According to DFT-r2SCAN, Sn2SeTe [I41/amd] (remark: doubtful: two programs disagree under PBEsol) has an optical extinction coefficient at a wavelength of 589 nm of 5.259. At the DFT-r2SCAN level, MgHg4STe2Se2 [Pm, no. 6] shows a theoretical density of 6.890 g/cm^3, an average nearest-neighbor distance of 2.656 Å, a lattice parameter along the a axis of 7.669 Å, a length of lattice vector b of 4.431 Å, a c of 18.22 Å and a ∠(a, c) of the conventional cell of 97.93 °. According to DFT (LDA), ZrPtNi3Pd [R3m, no. 160] has a cell volume per atom of 13.1 Å³ per atom. At the DFT-HSE06 level, neutral Vac_{I} (3-fold site) in alpha-Cs2CdI4 (28 atoms per supercell, pure elements as reference) (remark: doubtful: it includes the strain energy of another functional's geometry) shows a formation energy of 2.57 eV. At the DFT-r2SCAN level, Mn7PdN2 [P4/mmm, no. 123] shows an electronic density of states near the Fermi level (within about 0.4 eV) of 0.783 states/eV per atom, a spin polarization around the Fermi energy of 28.47 % and a max. atomic spin moment m_s of 3.477 μ_B. At the DFT-PBEsol level, neutral Fe_{Cu} in Ba3Cu2Fe2O5Se2 [I4/mmm, no. 139] (28 atoms per supercell, pure elements as reference) (remark: not the ground state) shows a formation energy of 0.60 eV. At the DFT-PBEsol level, the (010) surface plane of RhAsS [Pca21, no. 29] (11.5 Å thick film) shows a VBM depth below vacuum of 4.93 eV. According to r2SCAN+rVV10, the (110) surface plane of MnRu5Ga4 [P4/mmm, no. 123] (8.4 Å thick film) (remark: doubtful: it includes the strain energy of another functional's geometry) has a surface energy σ of 2.32 J m-2. According to DFT-PBEsol, the (100) surface of RbCuO2 [Cmcm] (7.3 Å film) has a VBM depth below vacuum of 3.64 eV. At the r2SCAN+rVV10 level, BaPtAl2 [R3m, no. 160] shows a formation energy per atom of -0.76 eV/atom. According to PET-OMAD-S (machine-learned potential), neutral Vac_{Zn} (site 3 of 4) in Hg2Zn4SeTe5 [Cm, no. 8] (36 atoms per supercell, pure elements as reference) has a formation energy of 1.98 eV. According to MACE-MPA-0 (machine-learned potential), Ir_{Co} in Mn3Co [Pm-3m, no. 221] (site fraction 1/8) has a ΔE_sub of -0.35 eV.